formula & symmetry & system & theory & result & observed \\
\hline
GaTe & - & freestanding sheet, +2% in-plane uniaxial strain perpendicular to the shortest lattice vector & HSE06 & electron affinity (EA) 3.56 eV & - \\
ordered GaP$_{0.5}$As$_{0.5}$ & No. 115 & - & GW (G0W0 from PBE) & calculated E$_{gap}$ 1.81 eV & GaP0.5As0.5 (alloy, F-43m): band gap = 2.05 eV \\